* rock-salt RbF(0 0 1) (space group Fm-3m, No. 225), 11.2 Å film: PBEsol average nearest-neighbour interatomic distance 2.766 Å, slab thickness between the outermost nuclei 8.422 Å, minimum atomic pair distance r_min 2.758 Å
* MoSeTe (space group R3m), sheet, 1 layer: PBE+D3(BJ) average nearest-neighbour interatomic distance 2.600 Å, thickness between the outermost atoms 3.498 Å, cell length a 3.392 Å
* V2CrFe(1 1 0) (space group P4/mmm, No. 123), 6.0 Å film: PBEsol (remark: doubtful) average nearest-neighbour interatomic distance 2.418 Å, slab thickness between the outermost nuclei 4.023 Å, minimum atomic pair distance r_min 2.344 Å
* HfTiO4 (space group C2/m), (100) surface, 10.1 Å film: PBEsol average nearest-neighbour interatomic distance 1.939 Å, slab thickness between the outermost nuclei 8.443 Å, minimum atomic pair distance r_min 1.882 Å
* KLaPdO3(1 0 0) (space group C2/m, No. 12), 13.0 Å film: PBE average nearest-neighbour interatomic distance 2.235 Å, slab thickness between the outermost nuclei 10.76 Å, minimum atomic pair distance r_min 2.015 Å
* Ni2Cu(1 0 0) (space group I4/mmm, No. 139), 6.2 Å film: PBEsol average nearest-neighbour interatomic distance 2.386 Å, slab thickness between the outermost nuclei 4.928 Å, minimum atomic pair distance r_min 2.349 Å
* Pd3In(1 1 1) (space group Pm-3m, No. 221), 4.5 Å film: LDA average nearest-neighbour interatomic distance 2.720 Å, slab thickness between the outermost nuclei 2.422 Å, minimum atomic pair distance r_min 2.698 Å
* CuO(1 0 1) (space group P4_2/mmc, No. 131), 5.1 Å film: PBE average nearest-neighbour interatomic distance 1.859 Å, slab thickness between the outermost nuclei 3.594 Å, minimum atomic pair distance r_min 1.833 Å
* GeBiSbSe4 (space group R3m), sheet, 1 layer: rev-vdW-DF2 average nearest-neighbour interatomic distance 2.806 Å, thickness between the outermost atoms 10.61 Å, cell length a 4.028 Å
* WN(10-10) (space group P6_3mc, No. 186), 7.5 Å film: PBEsol average nearest-neighbour interatomic distance 1.972 Å, slab thickness between the outermost nuclei 5.924 Å, minimum atomic pair distance r_min 1.918 Å
* Al2Cu(0 0 1) (space group P2/m, No. 10), 13.2 Å film: PBEsol average nearest-neighbour interatomic distance 2.593 Å, slab thickness between the outermost nuclei 11.08 Å, minimum atomic pair distance r_min 2.549 Å
* ScVAs2Cl2 (space group Pm, No. 6), sheet, 1 layer: PBE+D3(BJ) average nearest-neighbour interatomic distance 2.406 Å, thickness between the outermost atoms 3.697 Å, cell length a 3.299 Å, lattice constant b 6.172 Å